HfNb3CN2 (No. 44) was studied in DFT (PBEsol), where its density of electronic states g(E) within roughly 0.2 eV on either side of the Fermi level equals 0.438 states/eV per atom.
C4Cl3CoO4Si (R3) (+1.5% uniaxial strain along [11-20], other dimensions held) was studied in HSE06+D3, where its calculated band-gap energy equals 5.43 eV.
Within CHGNet 0.3.0 (machine-learned potential), wurtzite ZnTe (P63mc) (-2.4% biaxial strain in the (10-10) plane, other dimensions held) is found to have a strain energy of 11.08 meV/atom and a mean in-plane normal stress in the tension-positive convention of -2.437 GPa.
Within v2-sregTM, anti-ThCr2Si2-type La2BiO2 is found to have a density of electronic states g(E) within roughly 0.2 eV on either side of the Fermi level of 0.161 states/eV per atom.